At the PET-OMat-S (machine-learned potential) level, Ta4Nb2MoW5 (space group I4mm) shows a transverse elastic wave velocity in the polycrystal of 1.990 km/s and a θ_D from elastic constants of 259.8 K. According to HSE06, La1 Ni1 P2 Ru1 (space group I-4m2, #119) has a D(E) averaged from about 0.2 eV below to about 0.2 eV above E_F of 0.476 states/eV per atom, a shear modulus (VRH average) of 53.56 GPa, a Young's modulus (Voigt–Reuss–Hill average) of 141.6 GPa, an elastic constant C11 of 234.2 GPa, an elastic constant C12 of 125.5 GPa and an elastic constant C13 of 86.90 GPa. At the r²SCAN level, Ag2 Be1 Ge1 S4 (space group I-4, #82) (remark: without LO-TO splitting) shows a highest optical phonon frequency at Γ of 512 cm^-1. At the HSE06 level, Br6 Rb1 Sn1 Y1 (space group P312, #149) shows a calculated bandgap energy of 4.31 eV. At the WC level, InPbI2Br (space group Cm) (remark: doubtful: it includes the strain energy of another functional's geometry) shows a formation enthalpy of -0.74 eV per atom. At the HSE06 level, Al2B5N6P (space group R3m) (+1.5% biaxial strain in the (0001) plane) shows a calculated bandgap energy of 0.58 eV. At the PET-OMat-S (machine-learned potential) level, Be1 Hg1 S2 (space group Cm, #8) shows a volume per atom of 19.7 Å^3/atom. At the r²SCAN level, Ba2 S3 Sr1 (space group Immm, #71) shows a unit cell dimension a of 4.444 Å, a length of lattice vector b of 6.317 Å, a c-axis lattice parameter of 13.38 Å, a D_calc of 4.053 g/cm³ and a mean nearest-neighbor separation of 3.109 Å. According to PET-MAD-S 1.6+D3(BJ) (machine-learned potential), SnGe (space group Imm2) (+1.12% shear strain between [010] and [100]) has a softest optical mode frequency at q = 0 (negative if unstable) of 46.44 cm^-1. According to r²SCAN, Co3 Si1 Ta8 (space group P422, #89) has a D_calc of 14.71 g/cm³, a mean nearest-neighbor separation of 2.551 Å, a unit cell dimension a of 6.115 Å, a c-axis lattice parameter of 4.987 Å, an average bond length from Si to its 10 closest atoms of 2.614 Å and an average bond length from Co to its 10 closest atoms of 2.580 Å. At the HSE06 level, MoVAl6 (space group P4/mmm) shows a formation enthalpy of -0.33 eV per atom. At the r²SCAN level, BaTa2P2 (space group I4/mmm) shows a formation enthalpy of -0.91 eV per atom. At the PBEsol level, Cd1 Mg2 Se3 (space group Cmc21, #36) shows a volume per atom of 26.8 Å^3/atom. At the LDA+SOC level, Mo1 Nb1 Ru4 (space group P-6m2, #187) (remark: doubtful: the average over energy may be far from the value at the Fermi level itself, and can even change the other way) shows a D(E) averaged from about 0.2 eV below to about 0.2 eV above E_F of 0.490 states/eV per atom. According to PET-OMat-S (machine-learned potential), BeZnTe2 (space group P3m1) has a compression modulus of 49 GPa. At the SOGGA level, C4 Ge3 Pb1 (space group Pm, #6) shows a calculated bandgap energy of 0.00 eV. According to HSE06, InAl2AsP2 (space group P3m1) has a transverse elastic wave velocity in the polycrystal of 3.394 km/s and a θ_D from elastic constants of 395.6 K. At the r²SCAN level, As1 Bi1 Ca2 Cu2 (space group P-6m2, #187) shows a volume per atom of 22.4 Å^3/atom. At the PET-MAD-S 1.6 (machine-learned potential) level, HfVTi2N4 (space group Pmmm) (remark: without LO-TO splitting) shows a highest optical phonon frequency at Γ of 587 cm^-1. At the r²SCAN level, As1 O3 Y1 (space group R3m, #160) shows an electron effective mass of 0.89 m_e. At the PBEsol level, Hg2 S1 Se3 Zn2 (space group P3m1, #156) shows an elastic constant C44 of 17.18 GPa, a Poisson's ratio (Hill) of 0.350, a longitudinal acoustic velocity (polycrystalline average) of 3.551 km/s, a transverse elastic wave velocity in the polycrystal of 1.705 km/s and a θ_D from elastic constants of 195.9 K. According to PBEsol+DMFT, Mn3Co (space group Pm-3m) has a calculated bandgap energy of 0.00 eV. At the r²SCAN level, Sn5SSe2Te2 (space group R3m) shows a volume per atom of 29.2 Å^3/atom. At the PBEsol level, Ba4 O3 (space group P-43m, #215) shows a formation enthalpy of -2.16 eV per atom. According to PET-OMat-S+D3(BJ) (machine-learned potential), Al2 Se4 Sr1 (space group I422, #97) has a softest optical mode frequency at q = 0 (negative if unstable) of 39.12 cm^-1, an average lattice thermal conductivity at 300 K of 2.292 W m-1 K-1, a κ_L (⊥ c, 300 K) of 1.402 W m-1 K-1, a c-axis lattice thermal conductivity at 300 K of 4.071 W m-1 K-1 and a mean κ_lat of the monoisotopic crystal at T = 300 K of 2.328 W m-1 K-1. At the MACE-MPA-0 (machine-learned potential) level, Hf1 Zn1 (space group P4/nmm, #129) shows a softest optical mode frequency at q = 0 (negative if unstable) of 89.49 cm^-1. At the HSE06 level, AlSnTe3 (space group P-31m) (-1% biaxial strain in the (0001) plane) shows a calculated minimum direct band gap of 1.388 eV. According to SOGGA, Cu1 Ge2 La2 Pd1 (space group P-6m2, #187) has a D(E) averaged from about 0.2 eV below to about 0.2 eV above E_F of 0.679 states/eV per atom. According to r2SCAN+D3(BJ)-ATM, In3Ga2AlP6 (space group C222) has a volume per atom of 22.7 Å^3/atom. At the r²SCAN level, Al5P2AsSb2 (space group R3m) (-1% biaxial strain in the (0001) plane) shows a perpendicular strain ε_⊥ along the (0001) normal of 0.493 %. According to TM, Co4 Cu1 Ta1 (space group F-43m, #216) has a net magnetic moment μ of 0.52 Bohr magnetons per atom. At the r²SCAN level, C5 Si3 (space group Pm, #6) shows a softest optical mode frequency at q = 0 (negative if unstable) of 281.1 cm^-1.